Simulation summary

Calculations on the reaction Al(acac)* + F* + Sn(acac)2(g) → Al(acac)2* + SnF(acac)(g) at a top Al atom (originally bonded to 5 F) on α-AlF3 (11-20) (1.39 nm² cell) with ωB97M-V//r2SCAN+rVV10 (remark: not checked against measurements; a state may be metastable) yield a reaction energy of the ligand uptake step of -0.62 eV.
With a collision-limit estimate on r2SCAN-D4//PBE0-D3(BJ), we obtain for the gas-phase reaction Sb(OMe)3 → Sb(OMe)2 + OMe (remark: not checked against measurements) an upper-bound log10 k(p→∞) at 200 °C, with k in s⁻¹ of -14.0, an upper-bound log10 k(p→∞) at 300 °C, with k in s⁻¹ of -8.3 and an upper-bound log10 k(p→∞) at 400 °C, with k in s⁻¹ of -4.3.
With r2SCAN, we obtain for the N-N pair (interstitial N) in cubic copper (Cu) [Fm-3m] (108-site supercell, 3.71 Å apart, sharing 1 host neighbour, each N beside 6 Cu) (remark: not checked against measurements) a binding energy of the complex (positive if association is favoured) of 0.150 eV.
Calculations on Sn-doped polar orthorhombic Hf0.5Zr0.5O2 (Pca2₁) with Sn on 6.25% of cation sites ((001) film at 0% biaxial strain, one quasi-random Hf15Zr15Sn2O64 cell) with r2SCAN+rVV10 yield an average Bader charge of Sn of 2.60 e, an average Bader charge of Hf of 2.73 e, an average Bader charge of Zr of 2.69 e and an average Bader charge of O of -1.35 e.